Computed values

## AlGaN2 (aluminum gallium nitride) (space group P-3m1)
PBEsol results
calculated band gap: 1.66 eV